First-principles data

1. tetragonal WMo2Ni2 [I4mm], -2.4% uniaxial strain along [001]: r2SCAN+rVV10 density of states within about 0.2 eV of the Fermi energy 0.303 states/eV per atom
2. gray As [R-3m], at 2 GPa: PBEsol+D3(BJ) density of states within about 0.2 eV of the Fermi energy 0.069 states/eV per atom
3. trigonal GaBiSe2Te [P3m1], +1.6% biaxial strain in the (0001) plane: DFT (LDA) density of states within about 0.2 eV of the Fermi energy 0.109 states/eV per atom, energy difference ΔE with respect to the unstrained lattice 3.606 meV/atom, mean in-plane normal stress in the tension-positive convention 1.431 GPa
4. tetragonal PbSnZnSe3 [I4mm], at 2 GPa: v2-sregTM (remark: doubtful: the average over energy may be far from the value at the Fermi level itself, and can even change the other way) density of states within about 0.2 eV of the Fermi energy 0.112 states/eV per atom
5. tetragonal SrAu5Zn [I-4m2], at 10 GPa: DFT-PBEsol (remark: doubtful) density of states within about 0.2 eV of the Fermi energy 0.424 states/eV per atom
6. tetragonal PbHg4S5 [I4/mmm]: LDA (VWN) density of states within about 0.2 eV of the Fermi energy 0.358 states/eV per atom
7. tetragonal Ti3AuIn2 [P4/mmm]: DFT-PBEsol density of states within about 0.2 eV of the Fermi energy 0.910 states/eV per atom
8. orthorhombic uranium borocarbide (UBC) [Cmcm], +1.6% biaxial strain in the (001) plane: PBEsol+SOC density of states within about 0.2 eV of the Fermi energy 1.431 states/eV per atom, energy difference ΔE with respect to the unstrained lattice 8.809 meV/atom, mean in-plane normal stress in the tension-positive convention 7.156 GPa
9. cubic PuGa [Pm-3m]: DFT-PBEsol density of states within about 0.2 eV of the Fermi energy 2.727 states/eV per atom, Fermi velocity averaged over the Fermi surface 1.570 10⁵ m/s, degree of spin polarisation around E_F 70.73 %, maximum atom-resolved spin moment 5.241 μ_B, E − E(I4/mmm) 104.2 meV/atom
10. orthorhombic indium(I) selenide (In2Se) [Fmm2], at 6 GPa: WC density of states within about 0.2 eV of the Fermi energy 0.294 states/eV per atom, Fermi velocity averaged over the Fermi surface 10.87 10⁵ m/s
11. cubic CaCu4In [F-43m], at 4 GPa: MS1 density of states within about 0.2 eV of the Fermi energy 0.449 states/eV per atom
12. cubic Ca2Rh [Fm-3m]: DFT (r2SCAN) density of states within about 0.2 eV of the Fermi energy 0.780 states/eV per atom, Fermi velocity averaged over the Fermi surface 3.997 10⁵ m/s